Calculated properties

[LDA+U] MnFe2F8 [I-42m], (101) surface, 8.7 Å film (remark: not the ground state): net magnetization = 1.36 Bohr magnetons per atom
[LDA] (11-20)-oriented hexagonal Co3Zn surface [P-6m2, No. 187], film thickness 7.5 Å: net magnetization = 1.17 Bohr magnetons per atom
[LDA] tetragonal MnCoTe2 [P-4m2, No. 115], sheet, 1L nanosheet (remark: doubtful: the cells may be in different spin or electronic states, so their differences needn't come from the stated change): net magnetization = 0.84 Bohr magnetons per atom
[PBEsol] V2Ga, (110) film, roughly 11 Å in thickness, outermost Ga sites occupied by Sn: net magnetization = 0.16 Bohr magnetons per atom
[optPBE-vdW] (110)-oriented tetragonal IrNi4 surface [I4/m, No. 87], film thickness 11.9 Å: net magnetization = 0.24 Bohr magnetons per atom
[PBEsol] (110)-oriented cubic MgNbCo2 surface [Fm-3m, No. 225], film thickness 4.2 Å: net magnetization = 0.00 Bohr magnetons per atom
[OFR2] cubic IrCo2Ga [F-43m, No. 216]: net magnetization = 0.87 Bohr magnetons per atom
[BEEF-vdW] Gd2AgZn [P4/mmm]: net magnetization = 3.66 Bohr magnetons per atom
[HSE06] Fe3Ir8 [C2/m], (100) surface, 12.2 Å film: net magnetization = 1.07 Bohr magnetons per atom
[BEEF-vdW] orthorhombic Co3PdFe [Cmcm, No. 63]: net magnetization = 1.58 Bohr magnetons per atom
[PBEsol] MnAu2Ga [Fm-3m], (110) surface, 8.9 Å film: net magnetization = 1.06 Bohr magnetons per atom
[BEEF-vdW] ferberite (iron(II) tungstate), (001) slab, film thickness 9.8 Å: net magnetization = 0.67 Bohr magnetons per atom
[PBEsol] Rb2VCl4Br2 [I4/mmm], (101) surface, 11.5 Å film: net magnetization = 0.11 Bohr magnetons per atom
[r2SCAN] (100)-oriented tetragonal Fe5Co3 surface [I4/mmm, No. 139], film thickness 4.0 Å: net magnetization = 2.49 Bohr magnetons per atom
[PBEsol] (110)-oriented tetragonal Sc5FeZn4 surface [P4/mmm, No. 123], film thickness 9.1 Å: net magnetization = 0.07 Bohr magnetons per atom
[HSE06] Sc5RhIn4 [P4/mmm], (110) surface, 8.9 Å film (remark: doubtful): net magnetization = 0.02 Bohr magnetons per atom